Calculated properties

In2Sc3N5 [C2/m]
functional: PET-MAD-S 1.6 (machine-learned potential)
energy of formation: -1.3 eV per atom

Ba3Mg3Pd3ZnCd2 [Cm]
functional: AM05
remark: doubtful: it includes the strain energy of another functional's geometry
energy of formation: -0.4 eV per atom

Au2CdSiS4 [I-42m]
functional: PBEsol
energy of formation: -0.3 eV per atom

CaZnGeS4 [I-4]
functional: HSE06
energy of formation: -1.0 eV per atom

CaAlGa3 [I-4m2]
functional: r²SCAN+SOC
energy of formation: -0.4 eV per atom

PdCu3N [Pm-3m]
functional: SevenNet-l3i5 (machine-learned potential)
energy of formation: 0.1 eV per atom

TiNbMoRu [F-43m]
functional: AM05
energy of formation: -0.3 eV per atom

Ba4CuAu3 [P-6m2]
functional: PBEsol
energy of formation: -0.5 eV per atom